Zr₇TaC₄N₄ (Pm) by optB88-vdW -> density of states within about 0.4 eV of the Fermi level 0.319 states/eV per atom
Zn₂Sn₂PSb₃ (C2), Ga_Sn, substituted fraction x = 1/8 by r2SCAN -> lattice constant a 13.67 Å, lattice constant b 6.113 Å, lattice constant c 6.097 Å, mean distance from the doped site to its 4 nearest neighbours 2.604 Å, change in volume per atom -1.589 %
Zr₄BN₃ (Pm3̄m), v_B[0], supercell of 32 atoms by vdW-DF3-opt2 -> density of states within about 0.4 eV of the Fermi level 0.311 states/eV per atom
VCr₂Mn₃ (P4/mmm), Mo_Cr, substituted fraction x = 1/8 by r2SCAN -> lattice constant a 2.829 Å, lattice constant c 8.501 Å, mean distance from the doped site to its 8 nearest neighbours 2.495 Å, change in volume per atom 1.783 %
V₃Co (Pm3̄n), Cu_Co, substituted fraction x = 1/8 by r2SCAN -> density of states within about 0.4 eV of the Fermi level 1.028 states/eV per atom
TiNi2Si6 (P-3m1), neutral Ni vacancy, 36-atom cell by vdW-DF-cx -> density of states within about 0.4 eV of the Fermi level 0.394 states/eV per atom
La₄Sn₃ (I4̄3d), Al_Sn, substituted fraction x = 1/12 by SevenNet-0 (machine-learned potential) -> substitution energy 1.4 eV
Hg₂Zn₅Se₂Te₅ (P1), Al_Hg (next to 4 Te), substituted fraction x = 1/4 by PBEsol+D3(BJ) (remark: doubtful: it includes the strain energy of another functional's geometry) -> substitution energy 0.3 eV
HfNb₃C₂N₂ (Cm), C_N[0] (next to 2 Hf and 4 Nb), supercell of 32 atoms by HSE06 -> density of states within about 0.4 eV of the Fermi level 0.282 states/eV per atom
MoNi₆Al (P4/mmm) by r2SCAN -> lattice constant a 3.559 Å, lattice constant c 7.115 Å
Ti2VMoC4 (R3m), Mn substituting for V, 1 in 4 by r2SCAN -> lattice constant a 3.036 Å, lattice constant c 29.68 Å, mean distance from the doped site to its 6 nearest neighbours 2.088 Å, change in volume per atom 0.138 %
In₅Al₂As₇ (I4̄m2), Ti_In (site 3 of 3), substituted fraction x = 1/10 by PET-OMat-S (machine-learned potential) -> substitution energy 0.2 eV
Ta2Nb (P-3m1), (10-10) surface, 12.0 Å film by r2SCAN -> mean distance to the nearest neighbour 2.756 Å, distance between the film's outermost nuclei 10.42 Å, shortest distance between two atoms 2.678 Å
UMnO₄ (Imma), Mn_U[0], 24-atom cell, μ_i = μ_i(pure element) by PBEsol -> formation energy 6.1 eV
BaCa₃La₂Nb₂O₁₂ (Pm) by SevenNet-0+D3(BJ) (machine-learned potential) -> volume 15 Å³ per atom
CdTiTeO₆ (P312) by HSE06 -> calculated band gap 3.9 eV
CaPbTi2O6 (Amm2), neutral O vacancy (site 1 of 4), 30-atom cell, from the pure elements by r2SCAN+rVV10 -> formation energy 6.1 eV
Ti₅V₇(101̄0) surface (P3̄m1), 8.6 Å thin film by HSE06 -> density of states within about 0.2 eV of the Fermi level 0.871 states/eV per atom
MoSi2-type Au2Al (I4/mmm), Fe substituting for Al, 1 in 9 by PBEsol -> density of states within about 0.4 eV of the Fermi level 0.303 states/eV per atom, spin polarisation near the Fermi level -17.35 %, net spin moment of the cell 3.396 μB, largest spin moment on one atom 3.091 μB
WRu4Al3 (I4/mmm) by optB86b-vdW -> density of states within about 0.4 eV of the Fermi level 0.387 states/eV per atom
In₅GaN₄As₂ (Cm), v_In[0] (site 2 of 5), supercell of 24 atoms by HSE06 -> density of states within about 0.4 eV of the Fermi level 0.143 states/eV per atom
In₄PAsSb₂ (Amm2) by r2SCAN -> density 5.410 g/cm³, mean distance to the nearest neighbour 2.672 Å, lattice constant a 4.441 Å, lattice constant b 8.883 Å, lattice constant c 12.59 Å, mean distance from In to its 4 nearest neighbours 2.724 Å
NbPtS3Te (Pm) by r2SCAN+D3(BJ) -> volume 20 Å³ per atom
Pt₂Au₃Ag₂(100) surface (C2/m), 9.5 Å thin film by r2SCAN -> work function 5.2 eV
CaIrGa₃ (I4mm), v_Ga[0] (5-fold site), 25-atom cell, μ_i = μ_i(pure element) by HSE06 (remark: doubtful: it includes the strain energy of another functional's geometry) -> formation energy 1.4 eV
Ti₂SiAsTe₂, v_Te[0] in a sheet, 24-atom cell, μ_i = μ_i(pure element) by r2SCAN -> formation energy 2.5 eV
ScZrBi, (001) film, about 8 Å thick (on the ordered crystal's own axes), with Hf for the outermost Sc by optB88-vdW -> density of states within about 0.2 eV of the Fermi level 1.074 states/eV per atom
Ti₂Co₃Sn₂ (R3m) by LDA -> density of states within about 0.4 eV of the Fermi level 0.644 states/eV per atom, spin polarisation near the Fermi level 24.80 %, largest spin moment on one atom 0.601 μB
MgYAu₂Zn₂ (P3̄m1) by PBEsol -> bulk modulus 93 GPa
ZrCu₂In(110) surface (Fm3̄m), 4.5 Å thin film by PBEsol -> work function 4.2 eV
Sr₄Cu₃Ga (Pmm2), Pt_Cu (site 2 of 3), substituted fraction x = 1/12 by PBEsol -> density of states within about 0.4 eV of the Fermi level 0.651 states/eV per atom
HgInPSe (R3m), Ga substituting for In, 7.69% Ga by HSE06 -> calculated widest gap near the Fermi level 0.622 eV, calculated gap between filled and empty levels 0.622 eV